DFT results

Crystal & Symmetry & Case & Theory & Remark & Result \\
\hline
polar orthorhombic HfO$_2$ & Pca2$_1$ & substitutional zirconium on the hafnium site complexed with an oxygen monovacancy (Zr$_{\mathrm{Hf}}$–V$_{\mathrm{O}}$), charge +1, spin 1/2, on the O site with 3 Hf at a mean 2.10 Å, about C1 symmetry, nucleus: Hf with 7 O at 2.04 to 2.26 Å, 6.43 Å from the atom with the most spin & r2SCAN on HSE06 geometries & the electron may be partly the host's own & net spin on the atom (in its Voronoi cell) 0.005 electrons \\
aqueous conversion of [Zr(C3H3O4)(OH)(H2O)4]²⁺ (pentagonal bipyramidal, singlet, ligand bound by 2 carboxyl O, protonated at carboxyl O) to [Zr(C3H3O4)(OH)(H2O)5]²⁺ (capped octahedral, singlet, ligand bound by 1 carboxyl O, protonated at carboxyl O) & - & balanced by liquid water; ligand, in any protonation state: malonate & PBE0-D3(BJ)/SMD//B3LYP-D4 with no outer waters & not checked against measurements & standard Gibbs energy change at 25 °C 10.7 kJ/mol \\
bare α-Al$_2$O$_3$ surface with (0001) orientation & - & reaction SiCl3* → SiCl2* + Cl* (further dissociation; following Si2Cl6 → SiCl3* + SiCl3*; the grafted Si is bonded to one O of the surface; SiCl3 = trichlorosilyl), surface cell area 1.37 nm² & RPBE//r2SCAN+rVV10 & not checked against measurements & activation barrier (from the start of the path) 0.01 eV; reverse barrier 0.04 eV \\
amorphous mixed oxide of indium, gallium and zinc in the atomic proportions 1:1:4 & - & Ga atom (neighbours O at 1.84, 1.85 and 1.87 Å; H at 1.64 Å; nearest metal Zn at 2.98 Å; 1.64 Å from the defect) at an O vacancy holding one H (charge +1; as H on metal; the missing O was bonded to 1 In, 1 Ga and 2 Zn; nearest metals Ga at 1.8 Å, Zn at 2.0 Å, In at 2.5 Å, Zn at 2.6 Å and Ga at 3.2 Å) & HSE06 ΔSCF on r2SCAN geometries & not checked against measurements; a learned potential made the glass; without the cell's charged background, about 0.2 eV higher per unit of positive charge & core-level Ga 2p binding-energy shift (relative to its element's mean in the defect-free film) 0.41 eV \\
Sn-doped tetragonal HfO$_2$ (P42/nmc) with 6.25% of the cation sites substituted & - & Hf$_{30}$Sn$_2$O$_{64}$ SQS supercell, one configuration, matched to the polar phase's (001) plane at 0% biaxial strain, own lowest-energy orientation & r2SCAN & not checked against measurements; the tetragonal cell is distorted, and is tetragonal only on average & shortest edge of the pseudocubic cell 5.027 Å; middle edge of the pseudocubic cell 5.095 Å; longest edge of the pseudocubic cell 5.255 Å \\
bixbyite In$_2$O$_3$ & - & substitutional gallium on the indium site complexed with an oxygen interstitial (Ga$_{\mathrm{In}}$–O$_{\mathrm{i}}$), charge +1, spin 1/2, on the In site with 6 O at a mean 2.19 Å, about C1 symmetry, nucleus: In with 6 O at 2.13 to 2.24 Å, 4.7 Å from the atom with the most spin & DD-PBE0 on HSE06 geometries & - & quadrupole coupling eQVzz/h of ¹¹⁵In -88.6 MHz; net spin on the atom (in its Voronoi cell) 0.001 electrons \\
amorphous Ga-Zn oxide (Ga:Zn = 1:1) & - & Zn atom (bonded to 4 O; 3.74 Å from the defect) at an O vacancy holding one H (charge +1; as H on metal; the missing O was bonded to 1 Ga and 2 Zn; nearest metals Ga at 1.7 Å, Zn at 2.0 Å, Zn at 2.2 Å, Zn at 2.9 Å and Zn at 3.8 Å) & HSE06 on r2SCAN geometries & such values missed their lab check; a learned potential made the glass & quadrupole coupling C_Q of ⁶⁷Zn -12.6 MHz \\
amorphous In-Ga-Zn oxide (In:Ga:Zn = 3:2:1) & - & In atom (bonded to 6 O at 2.11 to 2.39 Å), defect-free, quenched sample 8 & r2SCAN & such values missed their lab check, which had only other elements; a learned potential made the glass & quadrupole coupling C_Q of ¹¹⁵In 245 MHz; field-gradient asymmetry η 0.67 \\
surface reaction AlClI$_2$* → AlClI* + I* over θ-CuAl$_2$(101) (Al/Cu termination) & - & - & rev-vdW-DF2 & this method puts whole depositions too far uphill & reaction energy (each species adsorbed separately) -0.10 eV \\
amorphous mixed oxide of indium, gallium and zinc in the atomic proportions 1:3:2 & - & Ga atom (bonded to 6 O; to 5 O without the defect; 3.99 Å from the defect) at an O vacancy (charge 0; the missing O was bonded to 1 In and 2 Zn; nearest metals Zn at 1.8 Å, In at 1.8 Å, Zn at 1.8 Å, In at 3.4 Å and In at 3.4 Å) & HSE06 on r2SCAN geometries & such values missed their lab check; a learned potential made the glass & quadrupole coupling C_Q of ⁷¹Ga -21.9 MHz \\
amorphous mixed oxide of indium, gallium and zinc in the atomic proportions 1:4:1 & - & H atom (of a hydroxyl; nearest O at 1.003 and 1.60 Å; its O has Ga at 1.93 Å (which has 4 O), Ga at 1.98 Å (5 O)) at interstitial H (charge +1; as a hydroxyl; nearest metals Ga at 2.3 Å, Ga at 2.4 Å, Ga at 2.7 Å, Ga at 3.0 Å and Ga at 3.0 Å) & LAK on r2SCAN geometries & such values missed their lab check, which had only other elements; a learned potential made the glass & quadrupole coupling C_Q of ²H 0.183 MHz; field-gradient asymmetry η 0.10 \\
atomic F on the ferromagnetic Co(0001) surface & - & 2.1 F atoms/nm², most stable site & rev-vdW-DF2 & this method missed its lab check on pure metals & adsorption energy (F taken from gaseous HF minus ½ H2, negative if exothermic) -0.62 eV \\